Simulation summary

formula, case, functional, remark, result
an isolated pair of neutral Cs and W atoms, "lowest electronic state found, relative to the separate atoms", scalar-relativistic r2SCAN, "not checked against measurements; lacks spin-orbit coupling, which matters here", interaction energy (1.2 Å apart) 139.5 eV; interaction energy (1.3 Å apart) 93.93 eV; interaction energy (1.4 Å apart) 62.79 eV; interaction energy (1.5 Å apart) 42.13 eV; interaction energy (1.6 Å apart) 28.37 eV; interaction energy (1.8 Å apart) 12.73 eV
an isolated pair of neutral Mn and In atoms, "lowest electronic state found, relative to the separate atoms", scalar-relativistic Hartree-Fock, not checked against measurements, interaction energy (0.7 Å apart) 603.2 eV; interaction energy (0.8 Å apart) 367.5 eV; interaction energy (0.9 Å apart) 237.7 eV; interaction energy (1 Å apart) 158.8 eV; interaction energy (1.1 Å apart) 107.6 eV; interaction energy (1.2 Å apart) 73.37 eV
an isolated pair of neutral Mo and Hf atoms, "lowest electronic state found, relative to the separate atoms", scalar-relativistic ωB97M-V, "not checked against measurements; lacks spin-orbit coupling, which matters here", interaction energy (1.1 Å apart) 125.6 eV; interaction energy (1.2 Å apart) 75.55 eV; interaction energy (1.3 Å apart) 44.84 eV; interaction energy (1.4 Å apart) 25.85 eV; interaction energy (1.5 Å apart) 14.25 eV; interaction energy (1.6 Å apart) 7.419 eV
an isolated pair of neutral N and Ti atoms, "lowest electronic state found, relative to the separate atoms", scalar-relativistic ωB97M-V, not checked against measurements, interaction energy (1.4 Å apart) -3.848 eV
two-atom system of uncharged B and Ir in free space, "lowest electronic state found, relative to the separated-atom limit", scalar-relativistic Hartree-Fock, "not checked against measurements; lacks spin-orbit coupling, which matters here", interaction energy (0.7 Å apart) 195.9 eV; interaction energy (0.8 Å apart) 115.2 eV; interaction energy (0.9 Å apart) 67.70 eV; interaction energy (1 Å apart) 38.85 eV; interaction energy (1.1 Å apart) 21.68 eV; interaction energy (1.2 Å apart) 11.48 eV
two-atom system of uncharged W and Hg in free space, "lowest electronic state found, relative to the separated-atom limit", scalar-relativistic CCSD(T), not checked against measurements, interaction energy (0.9 Å apart) 533.5 eV; interaction energy (1 Å apart) 328.4 eV; interaction energy (1.1 Å apart) 207.1 eV
two-atom system of uncharged Si and Pb in free space, "lowest electronic state found, relative to the separated-atom limit", scalar-relativistic Hartree-Fock, not checked against measurements, interaction energy (0.6 Å apart) 961.7 eV; interaction energy (0.7 Å apart) 584.2 eV; interaction energy (0.8 Å apart) 360.8 eV; interaction energy (0.9 Å apart) 223.9 eV
two-atom system of uncharged Cs and Au in free space, "lowest electronic state found, relative to the separated-atom limit", scalar-relativistic MP2, not checked against measurements, interaction energy (1.8 Å apart) 10.07 eV; interaction energy (2 Å apart) 3.048 eV; interaction energy (2.2 Å apart) -0.180 eV; interaction energy (2.4 Å apart) -1.733 eV
two-atom system of uncharged Ga and Rb in free space, "lowest electronic state found, relative to the separated-atom limit", scalar-relativistic PBE0, not checked against measurements, interaction energy (0.25 Å apart) 11594.0 eV; interaction energy (0.3 Å apart) 7480.2 eV; interaction energy (0.35 Å apart) 4997.9 eV; interaction energy (0.4 Å apart) 3496.3 eV; interaction energy (0.45 Å apart) 2495.9 eV; interaction energy (0.5 Å apart) 1823.6 eV
two-atom system of uncharged Na and Te in free space, "lowest electronic state found, relative to the separated-atom limit", scalar-relativistic Hartree-Fock, not checked against measurements, interaction energy (0.25 Å apart) 6299.3 eV; interaction energy (0.3 Å apart) 4183.9 eV; interaction energy (0.35 Å apart) 2923.8 eV; interaction energy (0.45 Å apart) 1502.0 eV; interaction energy (0.5 Å apart) 1107.6 eV; interaction energy (0.6 Å apart) 643.2 eV
an isolated pair of neutral N and Cu atoms, "lowest electronic state found, relative to the separate atoms", scalar-relativistic PBE0, not checked against measurements, interaction energy (1.5 Å apart) -0.967 eV
two-atom system of uncharged Na and Fe in free space, "lowest electronic state found, relative to the separated-atom limit", scalar-relativistic CCSD(T), not checked against measurements, interaction energy (0.45 Å apart) 786.1 eV; interaction energy (0.5 Å apart) 569.9 eV; interaction energy (0.6 Å apart) 323.8 eV; interaction energy (0.7 Å apart) 199.8 eV; interaction energy (0.8 Å apart) 128.7 eV; interaction energy (0.9 Å apart) 82.61 eV
two-atom system of uncharged Cl and Hf in free space, "lowest electronic state found, relative to the separated-atom limit", scalar-relativistic CCSD(T), "not checked against measurements; lacks spin-orbit coupling, which matters here", interaction energy (1.6 Å apart) 6.334 eV; interaction energy (1.8 Å apart) -0.891 eV; interaction energy (2 Å apart) -3.974 eV
an isolated pair of neutral Li and Ta atoms, "lowest electronic state found, relative to the separate atoms", scalar-relativistic Hartree-Fock, "not checked against measurements; lacks spin-orbit coupling, which matters here", interaction energy (1.3 Å apart) 10.59 eV; interaction energy (1.4 Å apart) 7.503 eV; interaction energy (1.5 Å apart) 5.441 eV; interaction energy (1.6 Å apart) 3.992 eV; interaction energy (1.8 Å apart) 2.102 eV; interaction energy (2 Å apart) 0.862 eV
two-atom system of uncharged Mo and Au in free space, "lowest electronic state found, relative to the separated-atom limit", scalar-relativistic PBE0, not checked against measurements, interaction energy (0.8 Å apart) 703.0 eV; interaction energy (0.9 Å apart) 421.3 eV; interaction energy (1 Å apart) 258.0 eV; interaction energy (1.1 Å apart) 161.0 eV; interaction energy (1.2 Å apart) 102.0 eV; interaction energy (1.3 Å apart) 65.34 eV
an isolated pair of neutral P and Mn atoms, "lowest electronic state found, relative to the separate atoms", scalar-relativistic ωB97M-V, not checked against measurements, interaction energy (1.1 Å apart) 38.64 eV; interaction energy (1.2 Å apart) 24.73 eV; interaction energy (1.3 Å apart) 15.38 eV; interaction energy (1.4 Å apart) 9.151 eV; interaction energy (1.5 Å apart) 5.147 eV; interaction energy (1.6 Å apart) 2.615 eV